OH-terminated α-cristobalite SiO2(101) with 4.9 single Si-OH groups per nm², band of the O-H stretch of weakly hydrogen-bonded OH bonded to Si (the lower in wavenumber of 2 such; one mode per cell) at the reacting site before the step O-HfI3* + H2S → O-HfI2(SH)* + HI (earlier: HfI4 binds at O-H and loses I as HI), 1.6 nm² cell by DFT (PBEsol) => mean length of the stretching bonds 0.986 Å